DFT results

- (100) Na4GaI5 surface in No. 12, 13.1 Å film: GGA-PBEsol electron affinity 2.2 eV
- (100) B5P2AsSb2 surface in No. 5, 7.7 Å film: GGA-PBEsol electron affinity 4.6 eV
- In5P3As2 in C2, (100) surface, 14.1 Å film: EV93 electron affinity 3.0 eV
- MoSSe in R3m, sheet, 2 layers: r²SCAN+D3(BJ)+SOC (remark: doubtful) electron affinity 3.8 eV
- (100) CsCdAs surface in No. 129, 6.9 Å film: HISS electron affinity 2.4 eV
- 4H-AgI in P63mc, sheet, 3 layers: LDA electron affinity 4.3 eV
- (100) KPbF2Br surface in No. 63, 8.9 Å film: vdW-DF-cx electron affinity 2.1 eV
- Sc2AsSb in R-3m, (11-20) surface, 3.9 Å film: GGA-PBEsol electron affinity 4.1 eV
- (010) Cd3HgS3Se surface in No. 8, 8.4 Å film: LDA electron affinity 4.4 eV
- (11-20) Cd4ZnSe2Te3 surface in No. 160, 6.6 Å film: HSE electron affinity 3.6 eV
- SrAl2Te4, (100)-oriented slab, about 12 Å thick (on the ordered crystal's own axes), with S for the outermost Te: GGA-PBEsol electron affinity 3.3 eV
- (11-20) MgCdS2 surface in No. 160, 6.1 Å film: HISS electron affinity 3.2 eV
- (010) SrSnS2 surface in No. 11, 6.2 Å film: HSE electron affinity 3.6 eV
- Li2CaAg2P2 in R-3m, (10-11) surface, 7.3 Å film: r²SCAN electron affinity 2.9 eV
- (11-20) LaAgPb surface in No. 186, 4.9 Å film: r²SCAN electron affinity 3.6 eV
- NbOBr2 (niobium oxide dibromide), point defect In_Nb in a sheet, 1 in 8: GGA-PBEsol electron affinity 5.0 eV
- Mo3S2Se4 in No. 8, 2D form, 2 layers: LDA (remark: doubtful) electron affinity 4.1 eV
- (11-20) Mg2CdZnSe4 surface in No. 156, 10.4 Å film: GGA-PBEsol electron affinity 3.9 eV
- AgCdGaTe3 in Cm, (010) surface, 8.9 Å film: rMS-RPBEl electron affinity 3.6 eV
- BiSO3F in P21/m, (010) surface, 14.2 Å film: GGA-PBEsol electron affinity 3.3 eV
- LaYO3 (lanthanum yttrium oxide) in No. 191, (10-11)-oriented surface, 12.1 Å film: GGA-PBEsol electron affinity 1.8 eV
- (010) In3Ga2AsSb4 surface in No. 8, 4.4 Å film: PBEsol+D3(BJ) electron affinity 3.6 eV
- Sb2SSeTe in No. 12, 2D form, 1 layer: HISS electron affinity 4.5 eV
- SnZnSSe, sheet: r²SCAN (remark: doubtful) electron affinity 3.8 eV